First-principles data

With rMS-RPBEl, we obtain for CuO3Si [Pmma] (remark: not the ground state) a largest local spin magnetic moment μ_spin of 0.695 μ_B.

Calculations on D022 VAl3 [I4/mmm] (-0.5% biaxial strain in the (110) plane) with HISS yield a lowest optical-branch frequency at the BZ center (negative for an imaginary mode) of 238.7 cm^-1.

Calculations on Al3Hf2Zn [R-3m] with HSE (remark: without LO-TO splitting) yield a highest optical phonon frequency at Γ of 476 cm^-1.

With HSE, we obtain for InPtTi [P6_3/mmc] an electronic density of states near the Fermi level (within about 0.2 eV) of 0.440 states/eV per atom, a Voigt–Reuss–Hill shear modulus of 33.35 GPa, a VRH Young's modulus of 93.54 GPa, an elastic stiffness coefficient c11 of 252.5 GPa, an elastic stiffness coefficient c12 of 165.1 GPa and an elastic stiffness coefficient c13 of 86.94 GPa.

With HSE, we obtain for AuO3Se [P2_1/m] an electronic density of states near the Fermi level (within about 0.4 eV) of 0.262 states/eV per atom.

With r2SCAN+D4, we obtain for Cd3S4Zn [R3m] (remark: doubtful: it includes the strain energy of another functional's geometry) a formation enthalpy of -0.88 eV/atom.

Calculations on Mg2PtSr [R3m] with r2SCAN+SOC yield an electronic density of states near the Fermi level (within about 0.2 eV) of 0.520 states/eV per atom and a mean magnitude of the group velocity on the Fermi surface of 5.832 10⁵ m/s.

With GGA-PBEsol, we obtain for Pt7Ni2 [P-31m] (+2.4% biaxial strain in the (11-20) plane, other dimensions held) a magnetic moment of 0.38 μB/atom.